First-principles data

Q: What does r²SCAN give for Ga2Al3Ge4 (gallium aluminum germanide) (P-3m1, no. 164)?
A: The cell volume per atom is 18.0 Å^3/atom.

Task: estimate the r²SCAN+rVV10 result for CsTl7(TeO3)4 (P1).
Answer: orientation-averaged dn/dp 68.89 10⁻³ per GPa, maximum M_2 (longitudinal acoustic mode) 233.7 10⁻¹⁵ s³/kg and maximum Brillouin figure of merit n⁷p²/(ρv) 1097.2 10⁻⁹ m² s/kg

Task: estimate the HSE result for CdGeSiO5 (C2/c, no. 15).
Answer: calculated band-gap energy 3.87 eV

Task: estimate the r²SCAN+rVV10 result for Zr4RuAs (I422).
Answer: enthalpy of formation -0.69 eV/atom

Q: What does r²SCAN give for Ti2BC (Cmcm, no. 63)?
A: The total magnetic moment per atom is 0.00 μB per atom.

Q: What does HSE give for Sr3Zn2In4P6 (strontium zinc indium phosphide) (R-3m, no. 166)?
A: The calculated direct band gap is 1.22 eV.

Q: What does r²SCAN give for Cu2BeSiS4 (I-42m, no. 121)?
A: The cell volume per atom is 16.6 Å^3/atom.

Task: estimate the r²SCAN result for KNa2NbO4 (potassium sodium niobium oxide) (I-42m, no. 121).
Answer: cell volume per atom 15.9 Å^3/atom